Computed values

## SiO2(0001) (α-quartz, 9.7 geminal silanols/nm²), N atom (in NH; bonded to H, and to O and Si of the surface) of reacted NH (turned into H2NO (with OH from the slab, on Si)), coverage 0.70 per nm²
HSE06 ΔSCF on r2SCAN+rVV10 geometries results
remark: not checked against measurements; other products may be lower
N 1s binding energy shift relative to N bonded to 3 H in gas-phase NH3: 0.29 eV